BaMgAsH in P4/nmm; DFT (LDA); directional harmonic mean hole mass ⟨1/mh*⟩⁻¹: 0.371 m_e; polycrystalline shear modulus in the Voigt-Reuss-Hill approximation: 27.04 GPa; polycrystalline Young's modulus (Hill): 66.64 GPa; C11: 102.1 GPa; C12: 17.56 GPa
Cd2Hg2ZnTe5 in I-4m2, (100) surface, 6.8 Å film; r2SCAN+D3(BJ)-ATM (remark: doubtful: it includes the strain energy of another functional's geometry); surface formation energy: 0.33 J/m2
silver gallium sulfide AgGaS2 in Pmn21, (100) slab, thickness t = 7.8 Å; r2SCAN+rVV10; VBM depth below vacuum: 5.91 eV
C7NH3S in P1; r2SCAN+D3(BJ) (remark: doubtful: this method may have relaxed the cell to another structure than the given one); cell parameter along the b axis: 5.766 Å; mass density: 1.678 g/cm³
Mg5Zn intermetallic in P4/mmm, (110) slab, thickness t = 4.5 Å; DFT-r2SCAN; work function: 3.60 eV
ordered HfSe1.2Te0.8, Bi-for-Te substitution (Bi(Te)) (site 3 of 4) in a sheet, 1 out of 8; DFT-PBEsol; work function: 5.02 eV
Ba2AgGa4Ge3 in P-4m2; DFT-r2SCAN; lattice parameter a: 4.695 Å; c-axis length: 10.41 Å
Y6AsP4Bi in C2/m; DFT-PBEsol; average DOS within approximately ±0.4 eV of the Fermi level: 0.165 states/eV per atom; E_mix (ref. Y6As5Bi and Y6P5Bi, both C2/m): 3.333 meV atom⁻¹